Compound; Space group; Case; Theory; Result
LuBi(BO₃)₂; R-3; Si_B center; the study of a defect in HSE06 (in r²SCAN+rVV10's lattice); "defect's acceptor level by HSE06, above the valence-band top 3.43 eV; defect's deepest level by HSE06, from the nearer band edge 1.85 eV; Si's donor level below the conduction-band bottom, by HSE06 1.85 eV"
ordered Mg₀.₅Zn₀.₅Se; Pmn2₁; Cu_Zn center; the study of a defect in HSE06 (with r²SCAN+rVV10's lattice and size correction); "defect's acceptor level by HSE06, above the valence-band top 1.02 eV; defect's deepest level by HSE06, from the nearer band edge 1.02 eV"
Sr₂(O₂)F₂; C2/m; K_Sr center; the study of a defect in HSE06 (with r²SCAN+rVV10's lattice and size correction); "defect's acceptor level by HSE06, above the valence-band top 0.98 eV; defect's deepest level by HSE06, from the nearer band edge 0.98 eV"
CaAl2O4; P21/m; F on O's site; the study of a defect in HSE06 (with r²SCAN's lattice and size correction); "defect's acceptor level by HSE06, above the valence-band top 5.61 eV; defect's deepest level by HSE06, from the nearer band edge 1.31 eV; dopant donor level below the conduction-band bottom, by HSE06 1.31 eV"
Ag4SiO4; P42/n; Sr on Ag's site; the study of a defect in HSE06 (with r²SCAN+rVV10's lattice and size correction); "defect's acceptor level by HSE06, above the valence-band top 1.63 eV; defect's deepest level by HSE06, from the nearer band edge 0.26 eV; dopant donor level below the conduction-band bottom, by HSE06 0.26 eV"
BiSb₃Te₆; R3m; Cr_Sb center; the study of a defect in HSE06 (with r²SCAN+rVV10's lattice and size correction); "defect's acceptor level by HSE06, above the valence-band top 0.30 eV; defect's deepest level by HSE06, from the nearer band edge 0.24 eV"
Cs₂Ag₂ZrTe₄; C222; Hᵢ center; the study of a defect in HSE06 (on r²SCAN+rVV10's structures); "defect's acceptor level by HSE06, above the valence-band top 0.94 eV; defect's deepest level by HSE06, from the nearer band edge 0.94 eV; interstitial hydrogen's donor level below the conduction-band bottom, by HSE06 1.03 eV"
BeZnSi₂P₄; I-4; Co_Be center; the study of a defect in HSE06 (with r²SCAN's lattice and size correction); "defect's acceptor level by HSE06, above the valence-band top 1.67 eV; defect's deepest level by HSE06, from the nearer band edge 0.29 eV"
tungsten diselenide; P6₃/mmc; F_Se center; the study of a defect in HSE06 (with r²SCAN+rVV10's lattice and size correction); "defect's acceptor level by HSE06, above the valence-band top 1.44 eV; defect's deepest level by HSE06, from the nearer band edge 0.74 eV; F's donor level below the conduction-band bottom, by HSE06 0.78 eV"
AgCuCdSiTe₄; I-4; Cr_Si center; the study of a defect in HSE06 (with r²SCAN+rVV10's lattice and size correction); "defect's acceptor level by HSE06, above the valence-band top 0.50 eV; defect's deepest level by HSE06, from the nearer band edge 0.50 eV"
orthorhombic potassium thiocyanate; -; O_N center; the study of a defect in HSE06 (in r²SCAN+rVV10's lattice); "defect's acceptor level by HSE06, above the valence-band top 3.56 eV; defect's deepest level by HSE06, from the nearer band edge 2.47 eV; dopant donor level below the conduction-band bottom, by HSE06 2.80 eV"
Al4Sb3As; P-43m; Fe on Al's site; the study of a defect in HSE06 (in r²SCAN+rVV10's lattice); "defect's acceptor level by HSE06, above the valence-band top 0.38 eV; defect's deepest level by HSE06, from the nearer band edge 0.38 eV"
RbBa₄Sb₃O; I4/mcm; La_Ba center; the study of a defect in HSE06 (in r²SCAN+rVV10's lattice); "defect's acceptor level by HSE06, above the valence-band top 1.16 eV; defect's deepest level by HSE06, from the nearer band edge 0.40 eV; dopant donor level below the conduction-band bottom, by HSE06 0.40 eV"
2H-tungsten disulfide; -; Cᵢ center; the study of a defect in HSE06 (with r²SCAN+rVV10's lattice and size correction); "defect's acceptor level by HSE06, above the valence-band top 0.78 eV; defect's deepest level by HSE06, from the nearer band edge 0.78 eV"
orthorhombic yttrium molybdate; Pbcn; Sn_Y center; the study of a defect in HSE06 (with r²SCAN's lattice and size correction); "defect's acceptor level by HSE06, above the valence-band top 4.08 eV; defect's deepest level by HSE06, from the nearer band edge 1.49 eV; Sn's donor level below the conduction-band bottom, by HSE06 1.49 eV"
Ag₆SiO₄(SO₄); I4₁/amd; Fᵢ center; the study of a defect in HSE06 (with r²SCAN's lattice and size correction); "defect's acceptor level by HSE06, above the valence-band top 0.11 eV; defect's deepest level by HSE06, from the nearer band edge 0.11 eV"